Calculated properties

Calculations on USiAs (P21/m) with r2SCAN meta-GGA yield a ΔE_f of -0.59 eV per atom.